Task: estimate the DFT (r2SCAN) result for Hf2Ni6Pt (space group C2/m).
Answer: worst-axis resistivity scaling figure of merit ρ_0 × λ 15.1 ×10⁻¹⁶ Ω m²

Q: What does DFT (r2SCAN) give for Ni7GeSb2P2 (space group I4/mmm)?
A: The worst-axis resistivity scaling figure of merit ρ_0 × λ is 118 ×10⁻¹⁶ Ω m².

Q: What does DFT (r2SCAN) give for Nb2C (space group Pbcn)?
A: The worst-axis resistivity scaling figure of merit ρ_0 × λ is 27.8 ×10⁻¹⁶ Ω m².

Task: estimate the DFT (r2SCAN) result for intermetallic Zr2IrPt5 (space group Pbam).
Answer: worst-axis resistivity scaling figure of merit ρ_0 × λ 26.8 ×10⁻¹⁶ Ω m²

Q: What does DFT (r2SCAN) give for intermetallic Ca2MgSn9 (space group P4/mmm)?
A: The worst-axis resistivity scaling figure of merit ρ_0 × λ is 19.1 ×10⁻¹⁶ Ω m².

Task: estimate the DFT (r2SCAN) result for intermetallic Mg6AuZn2 (space group P-3m1).
Answer: worst-axis resistivity scaling figure of merit ρ_0 × λ 14.5 ×10⁻¹⁶ Ω m²

Q: What does DFT (r2SCAN) give for Y3MgPt12 (space group P4/mmm)?
A: The worst-axis resistivity scaling figure of merit ρ_0 × λ is 19.2 ×10⁻¹⁶ Ω m².

Task: estimate the DFT (r2SCAN) result for La2NiPdP2 (space group P-6m2).
Answer: worst-axis resistivity scaling figure of merit ρ_0 × λ 85.7 ×10⁻¹⁶ Ω m²